Ru(0001), with a quarter layer of O in hcp hollows (2×2), C atom (bonded to 3 H and Si; one of 2 alike) of intact adsorbed SiMe2(NMe2)2, coverage 0.99 per nm²; r2SCAN on r2SCAN+rVV10 geometries (remark: the hole is probably overscreened in this small cell; a charge-transfer final state, so the main line may lie higher); C Bader charge (core-hole state, incl. hole charge) -1.42 e; Bader electron gain ΔN of the adsorbate in response to core ionization (overestimates the transferred charge) 0.60
uncovered (111) face of iridium, C atom (in C4O4W; bonded to O and W; one of 4 alike) of the adsorbed product of the step W(CO)5* → W(CO)4* + CO* (earlier: W(CO)6 dissociates at its bond to CO), at a coverage of 0.98/nm²; r2SCAN on r2SCAN+rVV10 geometries (remark: the product may have lower forms); ground-state q_Bader(C) 0.84 e; C Bader charge (core-hole state, incl. hole charge) 0.20 e; Bader electron gain ΔN of the adsorbate in response to core ionization (overestimates the transferred charge) 0.89; spread of the C 1s initial-state shifts across like atoms (highest minus lowest) 0.26 eV
4H-silicon carbide, P substitutional on Si complexed with a F interstitial defect, 4H, q = 0, Si site (4 × C at 1.88–1.89 Å); r2SCAN meta-GGA; Bader effective charge of an individual C atom at a distance of 2.8 Å from the defect center -2.67 e; Bader effective charge of an individual C atom at a distance of 2.9 Å from the defect center -2.48 e; Bader effective charge of an individual Si atom at a distance of 3.1 Å from the defect center 2.75 e; avg. Bader charge (2 C sites, 3.3 Å from defect center) -2.69 e; Bader effective charge of an individual Si atom at a distance of 4.0 Å from the defect center 2.73 e
uncovered (110) face of tungsten, C atom (in C8H10O2Ru; bonded to O and Ru, and to 3 W of the surface) of the adsorbed product of the step Ru(dmbd)(CO)3 → Ru(dmbd)(CO)2* + CO* (dmbd = 2,3-dimethylbutadiene), at a coverage of 0.88/nm²; r2SCAN on r2SCAN+rVV10 geometries (remark: the product may have lower forms); ground-state q_Bader(C) -0.21 e; C Bader charge (core-hole state, incl. hole charge) -0.72 e; Bader electron gain ΔN of the adsorbate in response to core ionization (overestimates the transferred charge) 1.04
bare TiN (100) substrate, C atom (bonded to H, O and 2 C) of intact adsorbed AlMe2(OiPr), at a coverage of 0.86/nm²; r2SCAN on r2SCAN+rVV10 geometries; ground-state q_Bader(C) 0.56 e
bare RuAl (110) substrate, C atom (in C2H6Si; bonded to 3 H and Si; one of 2 alike) of reacted SiMe3Cl (split into C2H6Si (on Ru), CH3 (on Ru) and Cl (on Al and Ru)), at a coverage of 1.00/nm²; r2SCAN on r2SCAN+rVV10 geometries (remark: other products may be lower); ground-state q_Bader(C) -0.71 e; C Bader charge (core-hole state, incl. hole charge) -1.38 e; Bader electron gain ΔN of the adsorbate in response to core ionization (overestimates the transferred charge) 0.71
a-SiO2 with OH coverage of 4.1 nm⁻², C atom (in a molecule with no bond to the surface; bonded to 3 H and Si; one of 3 alike) of intact adsorbed SiMe3(NEt2), at a coverage of 0.69/nm²; r2SCAN on r2SCAN+rVV10 geometries (remark: one small patch, and a learned potential made the glass; the surface is metastable, as it has a lower form; at best metastable, as a reacted form is lower); ground-state q_Bader(C) -0.66 e; C Bader charge (core-hole state, incl. hole charge) -1.36 e; Bader electron gain ΔN of the adsorbate in response to core ionization (overestimates the transferred charge) 0.04; spread of the C 1s initial-state shifts across like atoms (highest minus lowest) 0.10 eV
hydroxylated wurtzite ZnO(0001), with 5.6 bridging OH per nm², C atom (in C2H3O2; bonded to 2 O and C) of reacted acetic acid (split into C2H3O2 (on Zn) and H (on O)), coverage 0.92 per nm²; r2SCAN on r2SCAN+rVV10 geometries (remark: the slab has an unscreened polarization field; other products may be lower); ground-state q_Bader(C) 1.68 e